formula & space group & theory & net spin moment [μB/atom] \\
\hline
NiTiF6 & Fm-3m, no. 225 & r²SCAN+U & 0.00 \\
La2Mn3Cu9As7 & P-6, no. 174 & DFT-r2SCAN & 0.23 \\
RuI3Br & P2_1/m, no. 11 & r²SCAN+rVV10 & 0.00 \\
LaCoIn & Pnma, no. 62 & DFT-r2SCAN & 0.00 \\